We ran HISS on PbGe3SSe3 [Cm] (-1.5% uniaxial strain along [010]) and found that its average volume per atom is 24.7 A^3/atom.